Calculated properties

Q: What does DFT-HSE06 give for Sr on Hf's site next to Zr on Hf's site in monoclinic HfO2 (P21/c) (charge -1, spin 1/2, about C1 symmetry, nucleus: Hf with 7 O at 1.97 to 2.28 Å, 2.1 Å from the atom with the most spin) (remark: the isotropic part lacks core polarization)?
A: The ¹⁷⁷Hf isotropic hyperfine parameter a_iso is -22.7 MHz and the axial part (A∥ − A_iso)/2 of the ¹⁷⁷Hf hyperfine tensor is -1.09 MHz.